Simulation summary

- Ca$_3$TaNb$_3$N$_8$ (space group R$\bar{3}$m): r²SCAN worst-axis ρ$_{0λ}$ 31.0 ×10⁻¹⁶ Ω m²